{"compound": "NiCu7In4", "space_group": "P-3m1", "system": "at 16 GPa", "method": "DFT-PBEsol", "density of states within about 0.4 eV of the Fermi level [states/eV per atom]": 0.241}
{"compound": "Co4NiSi10", "space_group": "I4/m", "method": "LDA (VWN)", "density of states within about 0.4 eV of the Fermi level [states/eV per atom]": 0.282}
{"compound": "Ag5CuSn6", "space_group": "P-3m1", "system": "(0001) biaxial strain, ε = -1.5%", "method": "DFT (LDA)", "density of states within about 0.4 eV of the Fermi level [states/eV per atom]": 0.334, "mean in-plane stress, positive in tension [GPa]": -2.422}
{"compound": "Au4Ga4S3Se5", "space_group": "P3m1", "method": "optB86b-vdW", "density of states within about 0.4 eV of the Fermi level [states/eV per atom]": 0.489}
{"compound": "Mn5Ga3Al2", "space_group": "C2/m", "system": "spins ferromagnetic", "method": "DFT-PBE", "density of states within about 0.4 eV of the Fermi level [states/eV per atom]": 0.547, "spin polarisation near the Fermi level [%]": -34.70, "largest spin moment on one atom [μB]": 2.496}
{"compound": "Cs2HgGeBr6", "space_group": "P4/mmm", "method": "MS2", "density of states within about 0.4 eV of the Fermi level [states/eV per atom]": 0.062}
{"compound": "Ge3Pb5C5Sn3", "space_group": "P3m1", "method": "rev-vdW-DF2", "density of states within about 0.4 eV of the Fermi level [states/eV per atom]": 0.313}
{"compound": "PbSi2C2Sn", "space_group": "P3m1", "system": "[0001] axis strained uniaxially by -3.6%", "method": "rSCAN", "density of states within about 0.4 eV of the Fermi level [states/eV per atom]": 0.237}
{"compound": "Zr10AlPb6Sn", "space_group": "P-31m", "method": "DFT (LDA)", "density of states within about 0.4 eV of the Fermi level [states/eV per atom]": 0.637}
{"compound": "TaNbMo2Co8", "space_group": "P3m1", "system": "uniaxially strained by +2% along [1-100], zero transverse strain", "method": "DFT-PBEsol", "density of states within about 0.4 eV of the Fermi level [states/eV per atom]": 1.490, "spin polarisation near the Fermi level [%]": -7.06, "largest spin moment on one atom [μB]": 0.712, "energy relative to the unstrained cell [meV/atom]": 6.833, "uniaxial stress, positive in tension [GPa]": 8.351}
{"compound": "Re2S3Se", "space_group": "Pm", "method": "r²SCAN+rVV10", "density of states within about 0.4 eV of the Fermi level [states/eV per atom]": 0.272}
{"compound": "NbSiC2", "space_group": "P3m1", "system": "(0001) biaxial strain, ε = -1%", "method": "DFT-PBE", "remark": "doubtful: the average over energy may be far from the value at the Fermi level itself, and can even change the other way", "density of states within about 0.4 eV of the Fermi level [states/eV per atom]": 0.333}
{"compound": "hexagonal Mg2Ni", "system": "(10-10) biaxial strain, ε = +1.2%", "method": "DFT-PBEsol", "density of states within about 0.4 eV of the Fermi level [states/eV per atom]": 0.518, "energy relative to the unstrained cell [meV/atom]": 2.108, "mean in-plane stress, positive in tension [GPa]": 1.575}
{"compound": "Sb3B5N8", "space_group": "P3m1", "method": "PBE+D3(BJ)", "density of states within about 0.4 eV of the Fermi level [states/eV per atom]": 0.083}
{"compound": "Na9Sn4", "space_group": "Cmcm", "system": "sheared by +4.5% between the [010] and [001] axes", "method": "r²SCAN+D3(BJ)", "density of states within about 0.4 eV of the Fermi level [states/eV per atom]": 0.284}
{"compound": "Pd2Se3S", "space_group": "P21", "method": "rSCAN", "remark": "doubtful", "density of states within about 0.4 eV of the Fermi level [states/eV per atom]": 0.186}
{"compound": "W2GeSi3", "space_group": "P2/m", "system": "sheared by +3.38% between the [001] and [010] axes", "method": "DFT-r2SCAN", "density of states within about 0.4 eV of the Fermi level [states/eV per atom]": 0.131, "energy relative to the unstrained cell [meV/atom]": 8.390, "shear stress [GPa]": 5.663}
{"compound": "NbPt3S6Se2", "space_group": "P2/m", "system": "-1% biaxial strain in the (100) plane", "method": "PBE+D3(BJ)", "remark": "doubtful", "density of states within about 0.4 eV of the Fermi level [states/eV per atom]": 0.354, "energy relative to the unstrained cell [meV/atom]": 1.893}
{"compound": "cobalt pentlandite (Co9S8)", "system": "(001) biaxial strain, ε = -1%", "method": "DFT-PBEsol", "density of states within about 0.4 eV of the Fermi level [states/eV per atom]": 0.387, "energy relative to the unstrained cell [meV/atom]": 2.606, "mean in-plane stress, positive in tension [GPa]": -3.076}
{"compound": "PbSi3C2Ge2", "space_group": "P3m1", "method": "vdW-DF-cx", "density of states within about 0.4 eV of the Fermi level [states/eV per atom]": 0.253}
{"compound": "Li8VO6", "space_group": "R-3", "system": "(0001) biaxial strain, ε = +1.5%", "method": "PW91", "remark": "doubtful: the average over energy may be far from the value at the Fermi level itself, and can even change the other way", "density of states within about 0.4 eV of the Fermi level [states/eV per atom]": 0.241}
{"compound": "Ge9Sn2Si", "space_group": "Cm", "system": "[001] axis strained uniaxially by +0.75%", "method": "DFT (LDA)", "density of states within about 0.4 eV of the Fermi level [states/eV per atom]": 0.057, "energy relative to the unstrained cell [meV/atom]": 0.453, "uniaxial stress, positive in tension [GPa]": 0.806}
{"compound": "CSi3", "space_group": "P21/m", "method": "DFT-r2SCAN", "density of states within about 0.4 eV of the Fermi level [states/eV per atom]": 0.151}
{"compound": "Hf2TaSiO8", "space_group": "P-4m2", "system": "at 1.5 GPa", "method": "DFT-PBE", "density of states within about 0.4 eV of the Fermi level [states/eV per atom]": 0.211}